{"compound": "Sn_In + F near the interface of amorphous HfO2 on amorphous In2O3", "system": "in the amorphous In2O3, 6.6 Å away from interface 1", "method": "r²SCAN", "remark": "one site in one model; shallow levels aren't counted; the passivant doesn't stay bonded at the defect; includes a wider rearrangement of the stack", "stable charge with the Fermi level at the VBM of amorphous In2O3 [e]": 2, "stable charge with the Fermi level at the CBM of amorphous In2O3 [e]": 0.00}